Simulation summary

With PBEsol, we obtain for NaCl-type GaTe ([111] axis strained uniaxially by -2%) a lowest optical phonon frequency at Γ (imaginary shown as negative) of 89.36 cm-1.